Computed values

Compound & Case & Method & Remark & Si 2p3/2 XPS binding energy referred to the vacuum level of the surface before adsorption and calibrated to a single measured peak [eV] & Si 2p3/2 BE shift from the substrate signal [eV] & ΔBE_initial(Si 2p3/2) vs. substrate peak [eV] & Relaxation contribution to the Si 2p3/2 chemical shift with respect to the substrate peak [eV] \\
\hline
bare Si(100) slab with p(2×2) dimer buckling & surface Si atom (bonded to 3 Si, and to Cl of the adsorbate; 0.3 Å below the adsorbate-free surface's top heavy atom; one of 2 alike) beside reacted Cl2 (split into 2 × Cl (on Si)), areal coverage of 0.85 per square nanometer & r2SCAN ΔSCF on r2SCAN+rVV10 geometries & other products may be lower & 105.02 & 0.78 & 0.55 & 0.23 \\